Calculated properties

## GaAs, P migration by the vacancy mechanism, zinc-blende, on As's site, paired with a vacancy of As, charge -1
RPA+ on r2SCAN's orbitals results
remark: r2SCAN's gap at that k-point is only 0.50 eV in one structure, and the RPA is unsure at small gaps; r2SCAN's own value at that k-point differs by 0.48 eV from that with the cell's usual sampling, so the defect's levels disperse or its state differs; this method missed its lab check
migration energy for three-dimensional diffusion: 2.41 eV

## TaN (space group P-6m2), Co migration by the vacancy mechanism, WC-type, on Ta's site, paired with a vacancy of Ta
r2SCAN results
migration energy in the (0 0 1) plane: 2.80 eV
highest transition-state energy among solute hops: 1.49 eV
3D migration energy E$_m$ (upper bound): 4.28 eV